Calculated properties

PET-OMat-S (machine-learned potential) predicts that SrCa₂O₃ in P3̄m1 (remark: without LO-TO splitting) has a top optical phonon of 475 cm⁻¹.
TASK gives CaB₂SiO₆ in R3̄ a computed smallest direct gap of 8.227 eV.
r2SCAN+D3(BJ) predicts that KSrMg₄ in F4̄3m (remark: doubtful: it includes the strain energy of another functional's geometry) has an energy of formation of 0.05 eV per atom.
GGA-PBEsol predicts that Cd4S3Te in Pmn21 has a mean electron mass of 0.10 electron masses.